Calculated properties

crystal & system & method & remark & amount fraction at the temperature at which the equilibrium vapour pressure is 1 Torr \\
\hline
gaseous Be2Cl4 in the saturated vapor over solid BeCl2 & chain structure, space group Ibam, 2 formula units per primitive cell & rev-vdW-DF2 & this method missed its lab check on differences between like compounds; melting and decomposition are ignored; this functional's sublimation energies depend on the pseudopotentials & 0.15 \\
gaseous NbCl5 in the saturated vapor over solid Nb2Cl10 & molecular crystal, space group P21/c, 2 formula units per primitive cell & rev-vdW-DF2 & this method missed its lab check on differences between like compounds; melting and decomposition are ignored; this functional's sublimation energies depend on the pseudopotentials & 1 \\